Ca6SeTe5 (C2/m) was studied in SOGGA11, where its direction-averaged hole mass m_h (harmonic mean) equals 0.346 m₀, its Hill shear modulus equals 22.86 GPa, its aggregate Young's modulus Y (VRH) equals 57.16 GPa, its ν (Hill average) equals 0.250, its v_L (polycrystal) equals 4.057 km/s and its polycrystalline transverse sound velocity equals 2.342 km/s. A sheet of AsP5 (Cm) (2 layers) was studied in rev-vdW-DF2, where its direction-averaged hole mass m_h (harmonic mean) equals 0.291 m₀. Mg5SrSe2S4 (C2) was studied in DFT-PBEsol, where its direction-averaged hole mass m_h (harmonic mean) equals 0.479 m₀ and its enthalpy of mixing ΔH_mix from the C2/m end members SrMg5Se6 and SrMg5S6 equals 10.03 meV atom⁻¹. Within PBEsol+D3, a freestanding sheet of LaH2I (P-3m1) (2-layer-thick film) is found to have a direction-averaged hole mass m_h (harmonic mean) of 0.996 m₀. InK4BrCl4 (Cm) was studied in DFT-PBEsol, where its direction-averaged hole mass m_h (harmonic mean) equals 0.894 m₀ and its enthalpy of mixing ΔH_mix from the I4/m end members K4InBr5 and K4InCl5 equals 3.745 meV atom⁻¹. Al2Ga2ZnMgO8 (Imm2) was studied in AK13 (remark: doubtful), where its direction-averaged hole mass m_h (harmonic mean) equals 2.175 m₀. Ti2Zr2Ca2SrBaO12 (R3m) was studied in DFT-PBEsol, where its direction-averaged hole mass m_h (harmonic mean) equals 1.369 m₀. HgGaTeI (P3m1) was studied in r²SCAN+D3(BJ), where its direction-averaged hole mass m_h (harmonic mean) equals 0.351 m₀. Within r²SCAN+rVV10, a freestanding sheet of YHBrI (P-3m1) (3-layer-thick film) is found to have a direction-averaged hole mass m_h (harmonic mean) of 1.002 m₀. Within DFT-PBEsol, Zn4MgCdO6 (Cm) is found to have a direction-averaged hole mass m_h (harmonic mean) of 0.499 m₀ and an enthalpy of mixing ΔH_mix from the Cm end members CdZn5O6 and CdMg5O6 of -0.969 meV atom⁻¹. A freestanding sheet of boron monoselenide (P-3m1) (3-layer-thick film) was studied in rVV10, where its direction-averaged hole mass m_h (harmonic mean) equals 4.738 m₀. Within HISS, In3SeF7 (P3m1) (remark: doubtful) is found to have a direction-averaged hole mass m_h (harmonic mean) of 2.366 m₀.